Simulation summary

Task: estimate the r2SCAN meta-GGA result for SrAg3 (R-3m).
Answer: density 6.807 g/cc, mean nearest-neighbor separation 2.884 Å, a-axis length 4.708 Å, c-axis lattice parameter 15.68 Å and average nearest-neighbor distance at the 6-coordinate Ag site 2.839 Å

Task: estimate the r2SCAN+rVV10 result for Ge2ZnO2Cl2 (C2/m).
Answer: density 4.300 g/cc, mean nearest-neighbor separation 2.121 Å, a-axis length 11.73 Å, cell parameter along the b axis 3.387 Å, c-axis lattice parameter 7.526 Å and β (conventional cell) 125.9 degrees

Task: estimate the r2SCAN meta-GGA result for HfFe4Ag (F-43m).
Answer: density 10.03 g/cc, mean nearest-neighbor separation 2.586 Å, a-axis length 6.963 Å and average nearest-neighbor distance at the 16-coordinate Ag site 2.921 Å

Q: What does GGA-PBEsol give for Co2BiSbO8 (Immm)?
A: The density is 7.446 g/cc, the mean nearest-neighbor separation is 1.917 Å, the a-axis length is 6.279 Å, the cell parameter along the b axis is 6.395 Å, the c-axis lattice parameter is 6.406 Å and the average nearest-neighbor distance at the 6-coordinate Co site is 1.912 Å.

Task: estimate the GGA-PBEsol result for Cd2Ga2Sn3 (P-1).
Answer: density 7.208 g/cc, mean nearest-neighbor separation 2.903 Å, a-axis length 4.058 Å, cell parameter along the b axis 6.923 Å, c-axis lattice parameter 7.005 Å and average nearest-neighbor distance at the 9-coordinate Cd site 3.075 Å

Q: What does GGA-PBEsol give for CaPt4In2Sn (R-3m)?
A: The density is 13.28 g/cc, the mean nearest-neighbor separation is 2.744 Å, the a-axis length is 4.691 Å, the c-axis lattice parameter is 23.01 Å and the avg. 1NN shell distance (Pt site) is 3.008 Å.

Task: estimate the r2SCAN meta-GGA result for BaTlO3 (Pm-3m).
Answer: density 8.174 g/cc, mean nearest-neighbor separation 2.325 Å, a-axis length 4.294 Å and average nearest-neighbor distance at the 6-coordinate Tl site 2.147 Å

Task: estimate the r2SCAN meta-GGA result for VMn2 (Fd-3m).
Answer: density 7.702 g/cc, mean nearest-neighbor separation 2.438 Å, a-axis length 6.522 Å and average nearest-neighbor distance at the 16-coordinate V site 2.734 Å

Task: estimate the rev-vdW-DF2 result for magnesium thioindate (MgIn2S4) (P63mc).
Answer: density 3.816 g/cc, mean nearest-neighbor separation 2.496 Å, a-axis length 3.995 Å, c-axis lattice parameter 24.06 Å and average nearest-neighbor distance at the 4-coordinate Mg site 2.441 Å
Experimentally, MgIn2S4 (spinel, Fd-3m) has a density of 4.132 g/cm³ (X-ray density).

Q: What does r2SCAN meta-GGA give for CrBiS2 (C2/m)?
A: The density is 6.164 g/cc, the mean nearest-neighbor separation is 2.502 Å, the a-axis length is 6.095 Å, the cell parameter along the b axis is 3.518 Å, the c-axis lattice parameter is 8.419 Å and the β (conventional cell) is 104.0 degrees.

Q: What does GGA-PBEsol give for CoFe3N4 (Pc)?
A: The density is 6.424 g/cc, the mean nearest-neighbor separation is 1.801 Å, the a-axis length is 5.099 Å, the cell parameter along the b axis is 5.936 Å, the c-axis lattice parameter is 5.105 Å and the β (conventional cell) is 109.0 degrees.

Q: What does r2SCAN+rVV10 give for Hf3WS6Se2 (C2/m)?
A: The density is 6.800 g/cc, the mean nearest-neighbor separation is 2.511 Å, the a-axis length is 24.64 Å, the cell parameter along the b axis is 3.551 Å, the c-axis lattice parameter is 6.165 Å and the β (conventional cell) is 104.4 degrees.